According to DFT (PBE), an In_W center (site 2 of 2) in tungsten mononitride in P63/mmc, No. 194 (1 in 16) has a DOS within ~0.4 eV of EF of 0.316 states/eV per atom.
At the DFT (PBEsol) level, Au4Ag in R-3m (remark: without LO-TO splitting) shows a maximum zone-center phonon frequency (no LO-TO splitting) of 167 cm-1.
According to WC, a Ge_N center (next to 3 Zr) in Zr3Si3N8 in R3, No. 146 (1 in 16) has a calculated largest Eg near the Fermi energy of 0.576 eV and a calculated energy gap between occupied and unoccupied states of 0.000 eV.
According to DFT (PBEsol), a V_Cu^{0} center in NiAs-type SnCu (32-atom cell) has a DOS within ~0.4 eV of EF of 0.315 states/eV per atom.
According to MACE-MPA-0+D3(BJ) (machine-learned potential), ordered Al0.25Ga0.75BNAs in P-6m2, No. 187 has an enthalpy of formation of 0.1 eV atom⁻¹.
According to PET-OMat-S (machine-learned potential), Hf2VC3 in C2/m, No. 12 has a frequency of the lowest Γ-point optical mode (negative values denote imaginary frequencies) of 104.4 cm-1.
At the PBEsol+D3(BJ) level, a (10-11)-oriented surface of hexagonal lanthanum oxysulfide (6.2 Å film) (remark: doubtful: it includes the strain energy of another functional's geometry) shows a surface energy of 0.9 J m-2.
At the DFT (PBE) level, a (100)-oriented surface of ordered MgSe0.4Te0.6 in C2/m, No. 12 (18.3 Å film) shows a surface energy of 0.3 J m-2.
According to DFT (r2SCAN), a neutral Be interstitial in LiBeP in P4/nmm (48-atom cell) has a calculated largest Eg near the Fermi energy of 1.500 eV and a calculated energy gap between occupied and unoccupied states of 0.000 eV.
At the DFT (PBEsol) level, a P_O center (next to 1 Mg and 3 Mo) in majindeite (Mg2Mo3O8) (1 in 16) (remark: doubtful: the cell's symmetry or starting geometry may have kept it from a lower structure) shows a substitutional energy of 4.9 eV.
At the HSE06@PBE level, a (10-10)-oriented surface of AlIn2Ga3As6 in P31m, No. 157 (18.4 Å film) shows a CBM depth below vacuum of 3.9 eV.
At the DFT (PBE) level, a (100)-oriented surface of Ga3As2Sb in I-4m2, No. 119 (6.2 Å film) shows a calculated bandgap energy of 0.0 eV.
According to DFT (PBEsol), omega-phase titanium has a DOS within ~0.4 eV of EF of 1.121 states/eV per atom.
According to PBE+D3(BJ), a freestanding sheet of antimony phosphide in Aem2, No. 39 (2 layers) has a cleaving energy of 0.8 J m-2.
At the hybrid DFT (HSE06) level, a neutral V vacancy in a sheet of ZrV2O6H2 (33-atom cell) (remark: doubtful) shows an ionisation energy of 7.1 eV.
According to LAK, ordered Li2Si1.5Ge0.5O5 in P1, No. 1 (remark: doubtful: it includes the strain energy of another functional's geometry) has a Li2Si2O5–Li2Ge2O5 mixing energy (Ccc2 endmembers as reference) of 4.442 meV atom⁻¹.